First-principles data

r²SCAN run on Mg3Zr9C2N10 (Cmmm) finished: B0 = 238 GPa
r²SCAN run on ScRu3B (Pm-3m) finished: B0 = 224 GPa
r²SCAN run on Cs2NaCu5Se6 (P-4m2) finished: B0 = 49 GPa
r2SCAN+rVV10 run on KBiSe2 (R-3m) finished: B0 = 38 GPa
r²SCAN run on Pb7Bi4Te11Se2 (P-1) finished: B0 = 28 GPa
r²SCAN run on MnFe3Ga (P21/m) finished: B0 = 132 GPa
r²SCAN run on AuCu3-type YbSn3 finished: B0 = 55 GPa
r2SCAN+U run on CuTa2O6 (P21/c) finished: B0 = 196 GPa
r²SCAN run on Co4Be16Al3 (P-43m) finished: B0 = 141 GPa
r²SCAN run on LaLuSc2O6 (Pmc21) finished: B0 = 173 GPa
r2SCAN+rVV10 run on TlIn4S5Br (Pmn21) finished: B0 = 45 GPa
r²SCAN run on SrPbDyTaO6 (P21/c) finished: B0 = 121 GPa
r²SCAN run on BaC6 (P63/mmc) finished: B0 = 146 GPa
r2SCAN+rVV10 run on Ca2PbSiO4I2 (P-1) finished: B0 = 40 GPa
r²SCAN run on CrTiO3 (R-3) finished: B0 = 226 GPa
GGA-PBEsol run on Hf5OsGe3 (P63/mcm) finished: B0 = 138 GPa
r2SCAN+rVV10 run on Mg2ScS3 (P-3m1) finished: B0 = 89 GPa
r²SCAN run on ZnGe8S (Imm2) finished: B0 = 70 GPa
r2SCAN+rVV10 run on GeSb2Te4 (C2/m) finished: B0 = 30 GPa
r2SCAN+rVV10 run on Cu2In2SnS5 (P1) finished: B0 = 56 GPa
r²SCAN run on CsMoBr4 (R3m) finished: B0 = 10 GPa
r²SCAN run on Zr10Ni10Cu3Sn4Bi9 (R3) finished: B0 = 102 GPa
r²SCAN run on Li5Sn2Bi (P4/nmm) finished: B0 = 35 GPa
r²SCAN run on Nb4MoSi2P (I4/mcm) finished: B0 = 217 GPa